DFT results

## barium zincate (BaZnO2) [#33], (100) facet, 6.3 Å film
HSE06 results
conduction band minimum below the vacuum level: 0.87 eV